DFT results

A surface Co atom (bonded to 9 Co, and to N of the adsorbate; 0.2 Å above the adsorbate-free surface's top heavy atom) beside intact adsorbed BuNH2 on bare Co(0001) (coverage 1.19 per nm²) was studied in RPBE ΔSCF on r2SCAN+rVV10 geometries (remark: its lab check passed, but had no case like this; its calibration, in a metal, may not carry over; about the mean of a spin-split line), where its core-level Co 2p3/2 binding energy (from the Fermi level, calibrated to one measured line) equals 778.19 eV. An O atom (neighbours Ga at 1.86 Å (which has 4 O), Ga at 1.93 Å (4 O), Ga at 2.00 Å (5 O)) in non-crystalline In-Ga oxide of metal composition In:Ga = 1:2 (pristine, quenched model 6, 1 eV broadening, energies calibrated against the measured ZnO peak) was studied in r2SCAN with a full core hole (remark: such values missed their lab check; a learned potential made the glass), where its onset of the O K-edge absorption (where the cross-section reaches 0.25 Mb) equals 532.80 eV, its centroid of the O K-edge absorption (over 528 to 548 eV) equals 538.81 eV, its peak energy of the O K-edge absorption (1st of 3 peaks) equals 535.2 eV, its peak energy of the O K-edge absorption (2nd of 3 peaks) equals 538.4 eV and its peak energy of the O K-edge absorption (3rd of 3 peaks) equals 546.8 eV. Ge on Y's site next to interstitial O in cubic Y2O3 (space group Ia-3) (charge +1, C1 symmetry, local vibrational mode: the only one found about its light atoms, mainly a stretch of O-O) was studied in RPBE at r2SCAN's lattice (remark: its lab check passed, but had no case like this), where its harmonic wavenumber equals 851 cm-1. Within r²SCAN, W-doped Σ9 (114)[1-10] symmetric tilt grain boundary of fcc Ir (1 solute atom per 1.25 nm²) (remark: only its sign was checked against measurements; the parted cell's thin grains changed as it relaxed) is found to have a Rice-Wang change in the work of separation per solute atom (negative if embrittling) (solute at its most stable site on either fracture surface) of -0.07 eV and a change in the work of separation per area (solute at its most stable site on either fracture surface) of -0.01 J/m². Within PBEsol ΔSCF on HSE06 geometries, a Si atom (bonded to 3 O at 1.63 to 1.64 Å and 1 Si at 2.41 Å; 1.4 Å from the defect's centre; 2.6 Å into the amorphous SiO2 from the interface at the Si face (0001) of 4H-SiC) at an O vacancy (charge 0; 2.7 Å into the amorphous SiO2 from the interface at the Si face (0001) of 4H-SiC) in a stack of SiO2 on the polar planes of SiC (4H polytype) (remark: atoms' shifts narrowly missed their lab check; one small model of the interface; the frozen core made Si's shifts 12% too large in test molecules; includes this model's interface dipole) is found to have a core-level Si 2p binding-energy shift (relative to the mean line inside the 4H-SiC without the defect) of 1.56 eV, an initial-state part of the Si 2p shift (relative to the mean line inside the 4H-SiC without the defect) of 0.59 eV and a final-state (screening) part of the Si 2p shift (relative to the mean line inside the 4H-SiC without the defect) of 0.97 eV. A Br atom (bonded to Ti of the surface) of reacted SiBr4 (split into Br3Si (on Ti) and Br (on Ti)) on TiN(100) (clean surface) (coverage = 0.86/nm2) was studied in r2SCAN ΔSCF on r2SCAN+rVV10 geometries (remark: not checked against measurements; other products may be lower), where its core-level Br 3d5/2 binding-energy shift (relative to Br bonded to Si in gaseous SiBr4, after adding the adsorbate-free surface's work function) equals -5.50 eV, its initial-state part of the Br 3d5/2 shift (relative to Br bonded to Si in gaseous SiBr4, after adding the adsorbate-free surface's work function) equals -3.26 eV and its final-state (screening) part of the Br 3d5/2 shift (relative to Br bonded to Si in gaseous SiBr4, after adding the adsorbate-free surface's work function) equals -2.24 eV. Within r2SCAN+rVV10, hydroxylated α-Al2O3(1-102), with 4.1 terminal OH and 4.1 bridging OH per nm², after adsorbing 3.3 HCl per nm² (surface unit cell of 1.22 nm²) (remark: the starting surface has a lower form) is found to have a mean Bader charge (added Cl bonded to 1 Al) of -0.79 e and a mean Cl-Al bond length (added Cl bonded to 1 Al) of 2.321 Å. atomic N adsorbed on bare diamond(100), with symmetric dimers (2×1) (adsorbate loading of 0.99 per nm²) was studied in r2SCAN+rVV10, where its deformation energy of the surface equals 0.16 eV, its interaction energy of the deformed adsorbate and surface equals -4.06 eV, its nonlocal dispersion term of the adsorption energy equals -0.10 eV, its zero-point energy change on adsorption equals 0.10 eV and its highest harmonic wavenumber of the adsorbate equals 1214 cm-1. An ordered monolayer of the sulfonic acid C6H6O3S (R-SO3H → RSO3* + ½ H2, R = phenyl) on bare Cu(100) (3.94 molecules per nm², 2 per cell) was studied in rev-vdW-DF2 (remark: this kind of calculation missed its lab check), where its monolayer thickness (from the uncoated surface's top atom to the molecules', not counting H) equals 6.9 Å. Within r2SCAN ΔSCF on r2SCAN+rVV10 geometries, a Si atom (bonded to 3 C and N; one of 2 alike) of intact adsorbed SiMe3(NHSiMe3) on clean NiSi(010) surface (indexed in Pnma with b as the shortest axis) (coverage = 0.44/nm2) (remark: its lab check passed, but had no case like this; the thin slab distorts; the surface is metastable, as it has a lower form; at best metastable, as a reacted form is lower) is found to have a core-level Si 2p3/2 binding energy (from the Fermi level, calibrated to one measured line) of 101.66 eV, a core-level Si 2p3/2 binding-energy shift (relative to the substrate's own line) of 2.09 eV, an initial-state part of the Si 2p3/2 shift (relative to the substrate's own line) of 0.36 eV and a final-state (screening) part of the Si 2p3/2 shift (relative to the substrate's own line) of 1.73 eV. A surface Pd atom (bonded to 9 Pd, and to C of the adsorbate; 0.2 Å above the adsorbate-free surface's top heavy atom) beside the adsorbed product of the step AlMe3 → AlMe2* + Me* on clean Pd(111) (coverage = 0.95/nm2) was studied in r2SCAN+rVV10 (remark: the product may have lower forms), where its shortest bond length Pd-Pd equals 2.72 Å, its longest bond length Pd-Pd equals 2.87 Å and its bond length Pd-C (to the adsorbate) equals 2.04 Å. The band of the Si-O stretch of OH bonded to Si (mixed with the motion of the slab's own bonds; 3 modes per cell) at the reacting site after the step O-H* + HfI4 → O-HfI3* + HI on α-cristobalite SiO2(101) with 4.9 single silanols per nm² (1.6 nm² cell) was studied in GGA-PBEsol (remark: not checked against measurements; the product may have lower forms), where its infrared intensity (per cell, field normal to the surface) equals 29 km/mol. Interstitial Ta in Al8SbAs7 (space group F-43m) (an ordered alloy) was studied in r2SCAN with HSE06 band edges (remark: a lower state may be missing; such peaks were too low in GaN), where its emission peak if radiative (hole capture at charge +1) equals 0.73 eV. the formation of 2 O* from surface-bound O2 on the (0001) facet of Ru with CO already adsorbed at an areal density of 5.9 nm⁻² (1.02 nm² surface supercell) was studied in harmonic transition-state theory on rev-vdW-DF2 (remark: this method missed its lab check on clean surfaces' barriers; an adsorbed state may be short-lived; no saddle, as the path falls straight to the products), where its log10 of the forward rate constant in s⁻¹ (200 °C) equals 12.0, its log10 of the forward rate constant in s⁻¹ (300 °C) equals 12.1 and its log10 of the forward rate constant in s⁻¹ (400 °C) equals 12.2. Cd on Al's site at the Al core of the 30° Shockley partial in AlP (space group F-43m) (Burgers vector 1/6⟨112⟩, line along ⟨110⟩, glide plane (111), core structure: glide set, with its core atoms paired along the line, one defect per 15.5 Å of line) was studied in r²SCAN (remark: this method missed its lab check in Si), where its binding energy to the dislocation (positive if they attract, charge 0) equals 1.37 eV. cyclo[CH(SiH2)CHCHCHCH]* → (Cp)* + SiH2* on the Mo/Si-terminated tetragonal MoSi2(110) surface was studied in RPBE//rev-vdW-DF2 (remark: not checked against measurements), where its reaction energy (each species adsorbed separately) equals 0.06 eV. Within r2SCAN with semicore states, an O atom (bonded to 3 Ga at 1.84 to 1.98 Å) in non-crystalline In–Ga–Zn oxide with [In]:[Ga]:[Zn] = 1:2:1 (defect-free quenched configuration #5) (remark: such values missed their lab check; a learned potential made the glass) is found to have a quadrupole coupling C_Q of ¹⁷O of 5.66 MHz. Within r²SCAN, V_S in zinc-blende ZnS (space group F-43m, cubic) (μ_tot(q = +1) = 1 μB, μ_tot(q = 0) = 0 μB) (remark: one charge is never the lowest (negative U); one vibration describes it poorly; such barriers missed their lab check, and real ones can be far lower) is found to have a classical capture barrier from the configuration-coordinate curves (electron capture at charge +1) of 0.16 eV and a classical capture barrier from the configuration-coordinate curves (hole capture at charge 0) of 0.06 eV. Within harmonic transition-state theory on RPBE//rev-vdW-DF2, the reaction Ru(dmbd)(CO)3* → Ru(CO)3* + dmbd* on Al-terminated RuAl(100) precovered with 1.9 CH3CH(CH2)CH3 per nm² (1.61 nm² cell, dmbd: 2,3-dimethylbutadiene) (remark: DFT didn't follow the whole path; may be too fast, as any rise to the separated fragments isn't counted; the reactant is unbound in this method, so this means little) is found to have a log10 of the forward rate constant in s⁻¹ (200 °C) of 10.6, a log10 of the forward rate constant in s⁻¹ (300 °C) of 11.0 and a log10 of the forward rate constant in s⁻¹ (400 °C) of 11.4. Within HSE, the W_Hf-Zr_Hf complex in baddeleyite-type hafnia (charge +1, spin 1/2, about C1 symmetry, nucleus: O with 1 W at 1.91 Å and 2 Hf at 2.15 to 2.19 Å, 1.91 Å from the atom with the most spin) is found to have a net p spin on the atom (in its PAW sphere) of 0.002 electrons. Within r²SCAN, an O atom (neighbours Ga at 1.81 Å (which has 4 O), In at 2.10 Å (5 O), In at 2.16 Å (6 O)) in non-crystalline In–Ga–Zn oxide with [In]:[Ga]:[Zn] = 5:1:3 (defect-free quenched configuration #5) (remark: not checked against measurements; a learned potential made the glass) is found to have an initial-state O 1s binding-energy shift (relative to its element's mean in the defect-free film) of 0.04 eV. a parallel bilayer of H-WTe2 on SnS2 sliding from AbC AbA to AbC BcB stacking (stacking sequence read from the bottom up, capital letters denote anions, lattice-matched by strain) was studied in optB86b-vdW (remark: not checked against measurements), where its lattice constant equals 3.591 Å. Within r2SCAN on HSE06 geometries, Sc on Mg's site next to a vacancy of Mg in MgO (space group Fm-3m) (charge 0, spin 1/2, about Cs symmetry, nucleus: Sc with 6 O at 2.03 to 2.18 Å, part of the defect, 4.59 Å from the atom with the most spin) (remark: HSE06, which gave the structure, may spread the hole too far) is found to have a net spin on the atom (in its Voronoi cell) of 0.000 electrons. Within HSE06 on r2SCAN geometries, an O atom (bonded to 4 In; 2.72 Å from the defect) at interstitial H (charge -1; as a hydroxyl; nearest metals Zn at 2.5 Å, In at 2.6 Å, In at 2.8 Å, In at 2.9 Å and In at 3.3 Å) in amorphous In-Ga-Zn oxide (In:Ga:Zn = 10:1:1) (remark: such values missed their lab check; a learned potential made the glass; it may ionize in a larger cell; metals trap two of the electrons, and in HSE06 such forms are almost never as stable as charge +1; the sign means little, as η is near 1) is found to have a quadrupole coupling C_Q of ¹⁷O of -3.45 MHz.